1. In4SSe3Te2 (space group R3m): HSE06+D3(BJ) electronic DOS in a window of about ±0.2 eV centered on the Fermi energy 0.101 states/eV per atom
2. B19 CdAu, lattice parameters set to ZrAu values: r²SCAN+SOC electronic DOS in a window of about ±0.2 eV centered on the Fermi energy 0.301 states/eV per atom, average vF 11.90 10⁵ m/s
3. LaAuZn2Si (space group Imm2), on the lattice of LaAuZn2Ge: optB88-vdW electronic DOS in a window of about ±0.2 eV centered on the Fermi energy 0.363 states/eV per atom
4. VZrPtS6 (space group P3m1): HSE06+D3(BJ) electronic DOS in a window of about ±0.2 eV centered on the Fermi energy 0.046 states/eV per atom, spin polarisation near the Fermi level 45.55 %, C11 109.4 GPa, C12 97.19 GPa, C13 25.55 GPa, C33 50.09 GPa
5. DyCoSi (space group P4/nmm): PBEsol electronic DOS in a window of about ±0.2 eV centered on the Fermi energy 2.209 states/eV per atom, spin polarisation near the Fermi level -72.20 %, maximum spin magnetic moment on a single atom 4.727 μB
6. SrYPtGa (space group Amm2), lattice parameters set to CaYPtGa values: r2SCAN electronic DOS in a window of about ±0.2 eV centered on the Fermi energy 0.812 states/eV per atom, average vF 2.972 10⁵ m/s, direction-averaged ωp 3.272 eV, product of resistivity and electron mean free path, averaged over directions 17.82 10⁻¹⁶ Ω m²
7. CaMg2Cd3 (space group P4/mmm): HSE06 electronic DOS in a window of about ±0.2 eV centered on the Fermi energy 0.305 states/eV per atom
8. NbWCN (space group I41md): r²SCAN+SOC electronic DOS in a window of about ±0.2 eV centered on the Fermi energy 0.475 states/eV per atom
9. Bi2O2Te (space group I4/mmm), +0.8% biaxial strain parallel to (110): PBEsol+D3 electronic DOS in a window of about ±0.2 eV centered on the Fermi energy 0.072 states/eV per atom
10. Si2Se (space group Cmcm), at 2 GPa: r²SCAN+rVV10 electronic DOS in a window of about ±0.2 eV centered on the Fermi energy 0.025 states/eV per atom
11. Ti2MoGa (space group P4/mmm): MS2 electronic DOS in a window of about ±0.2 eV centered on the Fermi energy 0.634 states/eV per atom, average vF 3.660 10⁵ m/s
12. Cd4Cu (space group I4/mmm), lattice parameters set to Au4Cu values: r²SCAN+SOC electronic DOS in a window of about ±0.2 eV centered on the Fermi energy 0.281 states/eV per atom
13. Al3B2As4Sb (space group R3m): PBEsol electronic DOS in a window of about ±0.2 eV centered on the Fermi energy 0.122 states/eV per atom
14. ordered Ba2Sb0.5P0.5 (space group P4/mmm): HSE06 electronic DOS in a window of about ±0.2 eV centered on the Fermi energy 0.424 states/eV per atom, Hill shear modulus 12.94 GPa, VRH-averaged elastic modulus E 33.61 GPa, C11 44.51 GPa, C12 24.81 GPa, C13 13.91 GPa
15. SrAu2GaSn (space group Imm2): HSE03 electronic DOS in a window of about ±0.2 eV centered on the Fermi energy 0.418 states/eV per atom
16. Ti3NbC2N2 (space group Pmm2): LDA electronic DOS in a window of about ±0.2 eV centered on the Fermi energy 0.783 states/eV per atom, spin polarisation near the Fermi level 1.81 %, maximum spin magnetic moment on a single atom 0.056 μB